DFT results

Formula & Space group & System & Functional & Remark & Result & measured \\
\hline
SnPb7S2Se6 & Pm & - & HSE06@PBE & - & theoretical band gap 0.5 eV & - \\
SiC$_5$ & P3m1 & - & GW (G0W0@PBE) & - & theoretical band gap 2.4 eV & - \\
MoReS$_3$Te & P3m1 & -1.5% biaxial strain parallel to (0001) & PBE+D3(BJ) & - & strain normal to the (0001) plane 0.829 % & - \\
Cd$_3$Be$_3$S$_5$Se & Cm & - & DFT-PBEsol & - & volume 20 Å³/atom & - \\
akimotoite (MgSiO$_3$) & R$\bar{3}$ & under uniaxial strain of +2% in the [0001] direction & DFT-PBEsol & - & theoretical smallest direct gap 6.011 eV & unstrained MgSiO3 (enstatite, Pbca): band gap = 8.8 eV (300 K, normal-incidence specular reflectance) \\
ordered Ga$_{0.75}$Al$_{0.25}$N & R$\bar{3}$m & - & MACE-MPA-0 (machine-learned potential) & - & volume 9 Å³/atom & - \\
trigonal Te & P3$_1$21 & - & optB88-vdW & doubtful: the gap is so narrow that the bands may be crossed or inverted & theoretical smallest direct gap 0.099 eV & band gap = 0.33 eV (hexagonal) \\
TiMo$_2$ & Fmmm & - & EAM (force field) & - & volume 16 Å³/atom & - \\
Fe2PtNi2 & R-3m & - & EAM (force field) & - & bulk modulus 159 GPa & - \\
Ti$_4$MoC$_5$ & R$\bar{3}$m & under uniaxial strain of +1.5% in the [0001] direction & PET-MAD-S 1.6 (machine-learned potential) & - & energy relative to the unstrained cell 2.549 meV/atom; uniaxial stress, positive in tension 5.451 GPa & - \\
KBiZr$_2$O$_6$ & C2/m & - & DFT-PBE & - & hole mass (harmonic mean over directions) 0.718 m_e; shear modulus (Hill average) 33.27 GPa; Young's modulus (Hill average) 87.11 GPa & - \\
ordered MoS$_{1.25}$Se$_{0.75}$ & Cm & - & vdW-DF2 & - & hole mass (harmonic mean over directions) 0.960 m_e & - \\
Al & Fm-3m & - & revPBE & - & bulk modulus 77 GPa & bulk modulus = 72 GPa (298 K) \\
Ta2W3 & Fmmm & -2% uniaxial strain along [100] & RPBE & - & density of states within about 0.2 eV of the Fermi level 0.528 states/eV per atom & - \\
Be2Hg3Zn3S8 & P3m1 & - & DFT-PBE & - & density 5.295 g/cm³; mean distance to the nearest neighbour 2.315 Å; lattice constant a 3.858 Å; lattice constant c 26.09 Å; mean distance from the Be site to its 4 nearest neighbours 2.254 Å & - \\
ordered YAl$_{0.5}$Ga$_{0.5}$O$_3$ & R3 & - & DFT-PBEsol & - & formation energy -3.0 eV/atom & - \\